First-principles data

[DFT-r2SCAN] PdAu3In (Cmcm, No. 63): lattice constant a = 4.104 Å, lattice constant b = 21.59 Å, lattice constant c = 3.950 Å, density = 15.41 g/cm³, mean distance to the nearest neighbour = 2.849 Å, shortest distance between two atoms = 2.848 Å
[DFT-r2SCAN] IrPtNi3Al5 (P4mm, No. 99): lattice constant a = 2.911 Å, lattice constant c = 14.91 Å, density = 9.178 g/cm³, mean distance to the nearest neighbour = 2.525 Å, shortest distance between two atoms = 2.486 Å
[DFT-r2SCAN] Fe4IrCoSi2 (P-4m2, No. 115): lattice constant a = 4.005 Å, lattice constant c = 5.735 Å
[DFT-r2SCAN] Rh3AuZn4 (Pmmm, No. 47), substitutional Ni impurity at the Au site (Ni_Au), 1 in 4: lattice constant a = 3.075 Å, lattice constant b = 4.196 Å, lattice constant c = 8.400 Å, mean distance from the doped site to its 14 nearest neighbours = 2.742 Å, change in volume per atom = -1.630 %
[DFT-r2SCAN] delta-Al3Ni2, substitutional Li impurity at the Al site (Li_Al) (6-fold site), 1 in 18: lattice constant a = 3.997 Å, lattice constant c = 4.874 Å, mean distance from the doped site to its 6 nearest neighbours = 2.430 Å, change in volume per atom = -0.174 %
[DFT-r2SCAN] PdNiGe (P4/nmm, No. 129), substitutional As impurity at the Ni site (As_Ni), 1 in 8: lattice constant a = 3.638 Å, lattice constant c = 6.332 Å, mean distance from the doped site to its 8 nearest neighbours = 2.574 Å, change in volume per atom = 3.494 %
[DFT-r2SCAN] In2AsSb (I-42d, No. 122), substitutional S impurity at the As site (S_As), 1 in 8: lattice constant a = 6.356 Å, lattice constant c = 12.62 Å, mean distance from the doped site to its 4 nearest neighbours = 2.683 Å, change in volume per atom = 0.422 %
[DFT-r2SCAN] La2RuPt3As4 (P-4m2, No. 115): lattice constant a = 4.360 Å, lattice constant c = 10.19 Å
[DFT-PBEsol] AgCl (R3m, No. 160), substitutional Cd impurity at the Ag site (Cd_Ag) (site 1 of 4), 1 in 16: lattice constant a = 4.184 Å, lattice constant c = 40.72 Å, mean distance from the doped site to its 4 nearest neighbours = 2.561 Å, change in volume per atom = 0.918 %
[DFT-r2SCAN] SrAg2GaGe (I4mm, No. 107), substitutional Pb impurity at the Ag site (Pb_Ag), 1 in 10: lattice constant a = 4.507 Å, lattice constant c = 10.86 Å, mean distance from the doped site to its 4 nearest neighbours = 2.822 Å, change in volume per atom = 2.177 %
[DFT-PBEsol] InGaO3 II, substitutional B impurity at the Ga site (B_Ga), 1 in 6: lattice constant a = 3.270 Å, lattice constant c = 12.20 Å, mean distance from the doped site to its 5 nearest neighbours = 1.755 Å, change in volume per atom = -2.435 %
[DFT-r2SCAN] Ga4AlN3P2 (C2), Zn substituting for Ga (4-fold site), 1 in 12: lattice constant a = 10.73 Å, lattice constant b = 4.889 Å, lattice constant c = 7.610 Å, mean distance from the doped site to its 2 nearest neighbours = 2.016 Å, change in volume per atom = -0.080 %